Task: estimate the r²SCAN+rVV10 result for a substitutional Si atom occupying the Hf site at the (011) wall between head-to-tail 90° domains in polar orthorhombic Hf0.5Zr0.5O2 (Pca21) (a twin that exchanges b and c, by the operation (a,c,b), cations ordered in planes that alternate along a, charge 0, defect at (0, 0, 0) of the non-polar parent's cell, one defect per 75 Å² of wall) (remark: not checked against measurements).
Answer: absolute energy difference between the two domains 0.000 eV